Simulation summary

At the rev-vdW-DF2//r2SCAN+rVV10 level, the reaction Ru(cymene)(chd·H)* + H2 → RuH(cymene)* + chd·H2 on methylated amorphous SiO2 (a model of SiOCH), with 2.8 Si-CH3 and 1.4 OH per nm², carrying the product of O-H* + Ru(cymene)(chd) → O-Ru(cymene)(chd·H)* (1.45 nm² cell) (remark: not checked against measurements; a higher saddle may lie on the way; a lower path may exist; one patch of a glass that a learned potential made; the slab may have a lower form) shows a surface reaction barrier starting from the adsorbed state of 0.72 eV and a transition-state energy relative to the separated reactants of 0.64 eV.
At the transition-state theory on r2SCAN+rVV10 level, the reaction SiMe2(NMe2)2 → SiMe2(NMe2)* + NMe2* (SiMe2(NMe2)2 = bis(dimethylamino)dimethylsilane) on clean Ru(0001) surface (1.01 nm² cell, gas at 10 Pa) (remark: this method missed its lab check on sticking probabilities; with estimated vibrations) shows a log10 of the frequency factor for reaction of the adsorbed molecule in s⁻¹ at 250 °C of 12.3 and a common logarithm of the forward reaction rate coefficient (per second, from the adsorbed state) at 250 °C of 6.9.
According to HSE06 on r2SCAN geometries, an In atom (bonded to 5 O; to 6 O without the defect; 2.52 Å from the defect) at an O vacancy (charge +2; the missing O was bonded to 1 In, 2 Ga and 1 Zn; nearest metals Ga at 2.1 Å, Ga at 2.2 Å, In at 2.5 Å, Zn at 2.8 Å and Ga at 3.7 Å) in low-density a-InGaZnO4 model with ρ = 5.53 g·cm⁻³ (remark: such values missed their lab check, which had only other elements; a learned potential made the glass) has a ¹¹⁵In nuclear quadrupole coupling constant (C_Q) of 328 MHz.
At the transition-state theory on optB88-vdW//r2SCAN+rVV10 level, the reaction Mo(PhEt)2 → C16H19Mo* + H* (by C-H scission; Mo(PhEt)2 = bis(ethylbenzene)molybdenum) at a full inhibitor layer of bis(dimethylamino)dimethylsilane (bound by SiMe2(NMe2)2 → SiC4H12N* + C2H6N*; 1.3 per nm²), less one molecule per cell, on clean W(110) surface (1.48 nm² cell, gas at 10 Pa) (remark: not checked against measurements; crowded by its periodic images; with estimated vibrations) shows an Arrhenius parameter E_a for the rate constant from the adsorbed state at 250 °C of 0.81 eV and a common logarithm of the forward reaction rate coefficient (per second, from the adsorbed state) at 250 °C of 5.3.
According to r2SCAN meta-GGA, an O atom (bonded to 1 In and 2 Ga; 2.57 Å from the defect) at an O vacancy (charge +2; the missing O was bonded to 1 In and 2 Ga; nearest metals In at 2.1 Å, Ga at 2.3 Å, Ga at 2.5 Å, Ga at 2.6 Å and Ga at 3.5 Å) in amorphous oxide with a metal composition of In:Ga:Zn = 2:3:1 (remark: not checked against measurements; a learned potential made the glass; without the cell's charged background, about 0.2 eV higher per unit of positive charge; with the core hole its sign may differ) has an O 1s XPS binding energy shift (initial-state approximation) referenced to the mean of all O sites in the defect-free film of -0.16 eV and an O 1s binding energy shift in the initial-state approximation, relative to the same atom without the defect of 0.05 eV.
At the scalar-relativistic Hartree-Fock level, a neutral Al atom interacting with a neutral Ag atom in vacuum (lowest electronic state found, spin-unrestricted) (remark: unlike r2SCAN's) shows a net number of unpaired spins at a separation of 0.5 Å of 2, a net number of unpaired spins at a separation of 0.7 Å of 2, a net number of unpaired spins at a separation of 1.5 Å of 2, a net number of unpaired spins at a separation of 1.6 Å of 2 and a net number of unpaired spins at a separation of 1.8 Å of 2.
At the ωB97M(2) with measured sublimation enthalpies and rev-vdW-DF2's formation energy of the solid level, the reaction Ir(C2H4)2Cp(g) + 3/2 Al(CH3)2Cl(g) → IrAl(s) + 1/2 AlCl3(g) + CpH(g) + 2 C2H4(g) + 3/2 C2H2(g) + 5/2 H2(g) (remark: the same calculation in ωB97M-V missed its lab check) shows a reaction enthalpy ΔH at T = 298 K of 3.71 eV.
According to DFT-LDA, Nd-doped rutile TiO2 with 2 Nd replacing Ti and 1 O vacancy per 16 formula units (lowest arrangement found, stress-free, space group P1, the ideal rutile cell's axes a ≤ b) (remark: not checked against measurements; the rutile cell is partly reconstructed; the rutile cell can't hold a distortion that may lower it; the cell is polar, so this may be a frozen ferroelectric's response; undoped rutile TiO2 comes out much too soft; includes local shifts around the defects) has an ionic polarization calculated from formal charges of 9.9 μC cm⁻².